First-principles data

Ni4SiP7 (P1) | DFT (r2SCAN) | density ρ 4.48 g/cm3 | E_coh per atom 4.23 eV/atom | total density of states (TDOS) at EF 0.324 per eV per atom
fluorite-type SrBr2, temperature: 300 | Boltzmann equation in r²SCAN+rVV10 | average κ_lat (r2SCAN+vdW, 300 K) 1.73 W/mK